formula  symmetry  functional  remark  result
barium yttrium scandium selenide Ba3Y3ScSe8  R-3m  r2SCAN+rVV10  -  mean Bader charge (Ba) 1.32 e; mean Bader charge (Y) 1.89 e; mean Bader charge (Sc) 1.78 e; mean Bader charge (Se) -1.42 e
lanthanum samarium chromium oxide LaSmCr2O8  I-4m2  r2SCAN+U  4f levels left out  energy above hull 10 meV/atom; density 5.01 g/cm³; net moment without 4f moments 0.00 μB per formula unit
calcium lanthanum yttrium arsenide CaLaY2As4  P2/m  r2SCAN+rVV10  -  mean interband ε2 from 800 to 2500 nm 13
cotunnite-type MnF2  Pnma  r2SCAN+U  -  mean Bader charge (Mn) 1.67 e; mean Bader charge (F) -0.83 e
zirconium niobium telluride ZrNb2Te6  C2/m  r2SCAN+rVV10  -  sizes of spin moments (with spin-orbit coupling, Nb) 0.38 μB
Ag3Cr(PO4)2  C2/m  hybrid DFT (HSE06)  -  theoretical band gap 3.35 eV
Ca3RhZn8  R3m  DFT (r2SCAN)  -  states at the Fermi level 0.41 per eV per atom
MoSe4I  P-1  r2SCAN+rVV10  -  formation energy -0.38 eV/atom
NH4VO(PO4)·H2O  P21  r2SCAN+U+rVV10  -  nearest neighbours (H–O) 0.98 Å; nearest neighbours (N–H) 1.02 Å; nearest neighbours (P–O) 1.50 Å; nearest neighbours (V–O) 1.61 Å
C20H14Br2O2  P-1  r2SCAN+rVV10  -  nearest neighbours (C–H) 1.08 Å; nearest neighbours (C–C) 1.34 Å; nearest neighbours (C–O) 1.36 Å; nearest neighbours (C–Br) 1.90 Å
AgGe3Te4  Pm  r2SCAN+rVV10  -  reflectance (450 nm) 66 %; reflectance (550 nm) 62 %; reflectance (633 nm) 63 %; reflectance (650 nm) 63 %
Cs2CeBr2Cl4  I4/mmm  r2SCAN+rVV10  -  formation energy -2.28 eV/atom
barium chromium thorium nitride BaCrThN4  P2_1/m  DFT (r2SCAN)  -  bulk modulus 73 GPa
titanium silver nitride Ti4AgN2  Cmcm  DFT (r2SCAN)  -  mean Bader charge (Ti) 1.37 e; mean Bader charge (Ag) -1.64 e; mean Bader charge (N) -1.92 e
La3Au4Al2  C2/m  DFT (r2SCAN)  metallic, and in good metals electrons carry most of the heat  bulk over shear modulus 4.00; longitudinal sound speed 3.34 km/s; transverse sound speed 1.45 km/s; mean sound speed 1.63 km/s; Debye temperature 169 K; minimum lattice thermal conductivity 0.42 W/(m K)
Ba3AgNbS6  R-3c  hybrid DFT (HSE06)  -  theoretical band gap 1.44 eV